PdPt$_3$Cu$_2$Al$_2$ (space group Fmm2, no. 42) by DFT-r2SCAN -> D$_{calc}$ 13.22 g/cm3, mean distance to the closest neighbouring atom 2.624 Å, a-axis lattice constant 5.704 Å, cell length b 6.789 Å, cell parameter along the c axis 11.33 Å, average nearest-neighbor distance around Pt (CN = 12) 2.701 Å
Au$_3$Sn$_3$Bi(0001) (space group R$\bar{3}$, no. 148), film 12.1 angstroms in thickness by HISS -> work function Φ 4.69 eV
La2AuGa7 (space group P-4m2), neutral La vacancy, 30-atom cell, from the pure elements by PET-OMat-S (machine-learned potential) -> E$_f$ 3.03 eV
LiSrP (space group P4/nmm), neutral Sr vacancy, 24-atom cell, from the pure elements by r2SCAN+D3(BJ)-ATM -> E$_f$ 4.31 eV